DFT-PBEsol predicts that triclinic GaRbGeBrCl₅ (space group P1, triclinic) (remark: doubtful: the cell and its end members may not have kept one structure) has an E_mix (ref. RbGaGeBr₆ and RbGaGeCl₆, both P312) of -1.886 meV per atom.